Simulation summary

transition-state theory on rev-vdW-DF2//r²SCAN+rVV10 gives the reaction [C3H7O]* + Ru(EtCp)2 → EtCp* + [C3H7O]Ru(EtCp) (Ru(EtCp)2 = bis(ethylcyclopentadienyl)ruthenium) at a full inhibitor layer of isopropanol (bound by iPrOH → C3H7O* + ½ H2; 5.0 per nm²) on bare (100) face of TiN (1.78 nm² slab cell, gas phase at 10 Pa) (remark: not checked against measurements; from a constrained structure, not a true saddle; its electronic state is in doubt; with estimated vibrations) an Arrhenius activation energy E$_{a}$ with the adsorbed state as initial state, T = 250 °C of 8.91 eV and a log10 of the rate constant from the adsorbed state in s⁻¹ at 250 °C of -72.3.